r2SCAN+rVV10 predicts that cubic Ta6ReAu [Pm-3, No. 200] (face: (1 1 1)) has a surface energy of the most stable (111) termination of 2.60 J m⁻² and a Φ_(111) (most stable termination) of 4.01 eV.
r2SCAN+rVV10 predicts that Bi2Ir2O7 pyrochlore (face: (1 1 1)) has a surface energy of the most stable (111) termination of 1.06 J m⁻².